formula  symmetry  system  theory  remark  result
sinoite (Si₂N₂O)  -  P substituting for Si, net magnetization 1 μB (q = 0), 0 μB (q = -1)  DFT-HSE06  one charge is never the lowest (negative U); it has rearranged away from the named sites  (-1/0) charge transition level above the VBM 3.93 eV; (-1/0) charge transition level below the CBM 2.66 eV
Mo  Im-3m  Nb on Mo's site at the ⟨100⟩ edge dislocation, Burgers vector ⟨100⟩, line along ⟨011⟩, glide plane (011), one defect per 8.9 Å of line  RPBE on PBEsol geometries  the same calculation in r2SCAN missed its lab check in other metals  Eb to the dislocation, positive if attractive 0.24 eV
V_Al near the Al₀.₅Ga₀.₅N/GaN(0001) interface, with the Al₀.₅Ga₀.₅N pseudomorphic  -  Al₀.₅Ga₀.₅N side, 1.6 Å from interface 1, adjacent GaN (0001) with Ga polarity, 4 N bonded site  DFT-HSE06  one site in one model; a metastable level; the defect moves or rebonds away from this site; a broken-symmetry spin state; this method missed its lab check; includes rebonding  defect transition level above the valence band of GaN for charge +2 → +1, without lattice relaxation after the transition 2.50 eV; E_rel (q: +2 → +1, after the vertical transition) 1.61 eV; mass-weighted atomic displacement on charge capture or emission, ΔQ (+2/+1) 10.8 amu^½ Å
interstitial Si near the interface of Si4O5N2 on Si(001)  -  0.3 Å into the amorphous Si4O5N2 from interface 1, bonded to 1 N + 3 Si at charge +2, bonded to 1 O + 2 Si at charge -2, Fermi level at the VBM of Si, against Si  HISS  one site in one model; includes a wider rearrangement of the stack; the defect moves or rebonds away from this site; not converged with the cell's size; not checked against measurements  formation energy (q = +2) 1.19 eV; formation energy (q = +1) 1.58 eV
amorphous Ga-Zn oxide (Ga:Zn = 1:1)  -  36 Ga atoms, defect-free, quenched sample 8  DFT-r2SCAN  such values missed their lab check; a learned potential made the glass  mean absolute C_Q(⁷¹Ga) (all sites) 13.9 MHz; magnitude of the ⁷¹Ga quadrupole coupling constant C_Q averaged over the 28 atoms with 4 O nearest neighbors 13.8 MHz; magnitude of the ⁷¹Ga quadrupole coupling constant C_Q averaged over the 8 atoms with 5 O nearest neighbors 14.3 MHz
Ni2Al3  P-3m1  Y on Al's site, the lowest of the inequivalent sites, rich limits set by the pure elements or spontaneous vacancies, ignoring other compounds  PBEsol on r2SCAN geometries  not checked against measurements  Y impurity formation energy in the Ni-rich limit, referenced to bulk Y 0.61 eV; Y impurity formation energy in the Al-rich limit, referenced to bulk Y 1.65 eV
HCOO on Ru(101̄5) with 1.2 DMBD nm⁻² preadsorbed  -  1.69 nm² cell, dmbd: 2,3-dimethylbutadiene  rev-vdW-DF2  this method missed its lab check on clean surfaces  ΔEf (vs. H₂O(g), CH₄(g), H₂(g)) 0.02 eV
a shorted capacitor of polar (Pca21) Hf0.5Zr0.5O2 (001) between W(110) electrodes  -  8 cation planes thick, ordered alloy, bcc W strained to fit the film, abrupt single-domain model, polarization counted from cubic fluorite, with 1/2 F added for each outermost cation at its top interface, polarized toward the top interface  PBEsol on r2SCAN+rVV10 geometries  the same calculation in HSE06 missed its lab check  Schottky barrier for electrons ΦBn (P toward the contact) 1.88 eV
gaseous MoO2H(iPr-amd)  -  name: (N,N'-diisopropylacetamidinato)hydridodioxomolybdenum  binary-encounter-Bethe (BEB) theory on G0W0 levels//ωB97X-D3(BJ)  not checked against measurements  electron-impact TICS at 10 eV 0.172 Å²; electron-impact TICS at 12 eV 0.890 Å²; electron-impact TICS at 15 eV 4.02 Å²; electron-impact TICS at 20 eV 11.5 Å²; electron-impact TICS at 30 eV 22.5 Å²; electron-impact TICS at 50 eV 31.9 Å²
reaction Al(N(CH3)2)2(iPr-amd)* → Al(N(CH3)2)2* + iPr-amd* on Al/Cu-terminated η2-CuAl(001) (axes b < c < a)  -  iPr-amd: N,N'-diisopropylacetamidinate  RPBE//rev-vdW-DF2  this method puts whole depositions too far uphill  ΔE_rxn (species adsorbed separately) -0.59 eV
SiF₂CH₃* → SiFCH₃* + F* on Si-terminated ZrSi₂(021) (c < a < b)  -  -  harmonic transition-state theory on RPBE//rev-vdW-DF2  -  log10(kf/s⁻¹) at 200 °C -0.9; log10(kf/s⁻¹) at 300 °C 1.4; log10(kf/s⁻¹) at 400 °C 3.0; log10 of the reverse rate coefficient in s⁻¹ per surface site at 300 °C, for unit coverages of the reacting species 1.8
diffusion of the pair of substitutional As and a vacancy on Si sites along the (101) twin boundary in C54 TiSi2  -  with a the shortest axis and c the longest  DFT-PBEsol  not checked against measurements  ΔE_seg (reference: same defect in bulk TiSi₂, negative = segregation favored) -1.23 eV